{"compound": "CuPt-ordered Ga₂AsSb", "space_group": "No. 160", "system": "neutral antisite As on the Sb sublattice (As_Sb), pure-element reservoirs, 28-atom supercell", "method": "r²SCAN", "E_f [eV]": -0.53}
{"compound": "Li₄NF", "space_group": "No. 88", "system": "neutral native F interstitial (Fᵢ), pure-element reservoirs, 24-atom supercell", "method": "GGA-PBEsol", "E_f [eV]": -3.44}
{"compound": "Zn₆S₂Se₃Te", "space_group": "No. 6", "system": "neutral native Se interstitial (Seᵢ), pure-element reservoirs, 24-atom supercell", "method": "DFT-LDA", "remark": "doubtful: it includes the strain energy of another functional's geometry", "E_f [eV]": 1.84}
{"compound": "Al₂AsP", "space_group": "No. 115", "system": "neutral missing As atom (v_As), pure-element reservoirs, 32-atom supercell", "method": "rSCAN", "remark": "doubtful: it includes the strain energy of another functional's geometry", "E_f [eV]": 4.53}
{"compound": "Co₃NiSi₄", "space_group": "No. 146", "system": "neutral missing Si atom (v_Si) (next to 6 Co, 1 Ni and 6 Si), pure-element reservoirs, 32-atom supercell", "method": "r²SCAN", "E_f [eV]": 1.32}
{"compound": "Sr₄Se₃S", "space_group": "No. 221", "system": "neutral missing S atom (v_S), pure-element reservoirs, 32-atom supercell", "method": "PET-OMat-S (machine-learned potential)", "E_f [eV]": 4.66}
{"compound": "WMoTe₄", "space_group": "No. 187", "system": "neutral antisite Mo on the W sublattice (Mo_W), pure-element reservoirs, 24-atom supercell", "method": "DFT-LDA", "remark": "doubtful: it includes the strain energy of another functional's geometry", "E_f [eV]": -0.61}
{"compound": "BeGeAsP", "space_group": "No. 6", "system": "neutral antisite Be on the Ge sublattice (Be_Ge) (site 2 of 2), pure-element reservoirs, 32-atom supercell", "method": "GGA-PBE", "E_f [eV]": 0.37}
{"compound": "WMoN₂", "space_group": "No. 156", "system": "neutral B interstitial (Bᵢ), pure-element reservoirs, 36-atom supercell", "method": "PET-OMAD-S (machine-learned potential)", "E_f [eV]": -0.09}
{"compound": "SiGe", "space_group": "R-3m", "system": "neutral H interstitial, 52-atom cell, Ge-rich", "method": "GGA-PBE", "remark": "doubtful", "E_f [eV]": 1.37}
{"compound": "tetragonal WO3", "space_group": "P4/ncc", "system": "neutral H interstitial, 32-atom cell, W-rich", "method": "r²SCAN", "E_f [eV]": -0.24}
{"compound": "RuGa₃", "space_group": "No. 136", "system": "neutral missing Ga atom (v_Ga) (3-fold site), supercell of 32 atoms, under ruthenium-rich conditions", "method": "DFT-LDA", "E_f [eV]": 2.50}
{"compound": "TaMoN2", "space_group": "P-3m1", "system": "neutral Ta vacancy, 36-atom cell, from the pure elements", "method": "MACE-MPA-0 (machine-learned potential)", "E_f [eV]": 0.88}
{"compound": "Li₂S", "space_group": "No. 139", "system": "neutral missing Li atom (v_Li), -1% biaxial (001) strain, 48-atom supercell, S-rich conditions", "method": "r2SCAN+D3(BJ)", "remark": "doubtful: it includes the strain energy of another functional's geometry", "E_f [eV]": 1.43}
{"compound": "Si2CGe", "space_group": "R3m", "system": "neutral Ge-on-Si antisite (next to 4 C), 32-atom cell, from the pure elements", "method": "GGA-PBEsol", "E_f [eV]": 0.82}
{"compound": "Ge₂InSbTe₅", "space_group": "No. 156", "system": "neutral missing Sb atom (v_Sb), pure-element reservoirs, 36-atom supercell", "method": "rVV10", "E_f [eV]": 0.54}
{"compound": "SnSi₅C₆", "space_group": "No. 156", "system": "neutral missing C atom (v_C) (site 2 of 6), pure-element reservoirs, 48-atom supercell", "method": "GGA-PBEsol", "E_f [eV]": 3.88}
{"compound": "Ti5Ge3", "space_group": "P63/mcm", "system": "neutral N interstitial, 32-atom cell, Ge-rich", "method": "GGA-PBE", "remark": "doubtful: it includes the strain energy of another functional's geometry", "E_f [eV]": -3.90}
{"compound": "LiCl", "space_group": "No. 71", "system": "neutral missing Cl atom (v_Cl), -2% biaxial (110) strain, 32-atom supercell, Li-rich conditions", "method": "r²SCAN", "remark": "doubtful: it includes the strain energy of another functional's geometry", "E_f [eV]": 0.83}
{"compound": "LiCuZr₄S₈", "space_group": "No. 119", "system": "neutral antisite Cu on the S sublattice (Cu_S) (next to 1 Li and 3 Zr), pure-element reservoirs, 28-atom supercell", "method": "PET-MAD-S 1.6 (machine-learned potential)", "E_f [eV]": 4.45}
{"compound": "Ni₄GeSi₃", "space_group": "No. 6", "system": "neutral antisite Si on the Ge sublattice (Si_Ge), pure-element reservoirs, 32-atom supercell", "method": "PET-OMat-S (machine-learned potential)", "E_f [eV]": -0.43}
{"compound": "MgZnSi₂N₄", "space_group": "No. 4", "system": "neutral missing N atom (v_N) (site 4 of 4), pure-element reservoirs, 32-atom supercell", "method": "GGA-PBE", "remark": "doubtful: it includes the strain energy of another functional's geometry", "E_f [eV]": 5.33}
{"compound": "LaTiGe₂", "space_group": "No. 63", "system": "neutral missing Ge atom (v_Ge) (5-fold site), pure-element reservoirs, 32-atom supercell", "method": "PET-MAD-S 1.6 (machine-learned potential)", "E_f [eV]": 3.02}
{"compound": "K2TaNbO6", "space_group": "Pm", "system": "neutral O vacancy (site 5 of 5), 30-atom cell, from the pure elements", "method": "GGA-PBEsol", "remark": "doubtful", "E_f [eV]": 5.70}
{"compound": "α-CdP₂", "system": "neutral missing Cd atom (v_Cd), supercell of 24 atoms, under phosphorus-rich conditions", "method": "SCAN", "remark": "doubtful: it includes the strain energy of another functional's geometry", "E_f [eV]": 2.46}
{"compound": "V2HfSi", "space_group": "Fm-3m", "system": "neutral Hf-on-V antisite, 32-atom cell, from the pure elements", "method": "GGA-PBE", "remark": "doubtful: it includes the strain energy of another functional's geometry", "E_f [eV]": 1.26}
{"compound": "Si₉Ge₃N₁₆", "space_group": "No. 1", "system": "neutral antisite Ge on the Si sublattice (Ge_Si) (site 9 of 9), pure-element reservoirs, 28-atom supercell", "method": "AM05", "remark": "doubtful: it includes the strain energy of another functional's geometry", "E_f [eV]": 2.64}
{"compound": "AlCl3", "system": "neutral Al-on-Cl antisite in a sheet, 32-atom cell, Al-rich", "method": "GGA-PBEsol", "E_f [eV]": 3.32}
{"compound": "MgZnSn₂O₆", "space_group": "No. 146", "system": "neutral missing Zn atom (v_Zn), pure-element reservoirs, 40-atom supercell", "method": "GGA-PBE", "remark": "doubtful: it includes the strain energy of another functional's geometry", "E_f [eV]": 6.55}
{"compound": "Zr₄CN₃", "space_group": "No. 12", "system": "neutral antisite C on the N sublattice (C_N) (site 2 of 2), pure-element reservoirs, 32-atom supercell", "method": "DFT-LDA", "remark": "doubtful: it includes the strain energy of another functional's geometry", "E_f [eV]": 2.97}
{"compound": "LiCuO", "space_group": "No. 12", "system": "neutral missing Cu atom (v_Cu) (5-fold site), pure-element reservoirs, 24-atom supercell", "method": "GGA-PBE", "E_f [eV]": 0.38}
{"compound": "AgInTe₂", "space_group": "No. 160", "system": "neutral missing In atom (v_In), pure-element reservoirs, 28-atom supercell", "method": "GGA-PBEsol", "remark": "doubtful: it includes the strain energy of another functional's geometry", "E_f [eV]": 1.80}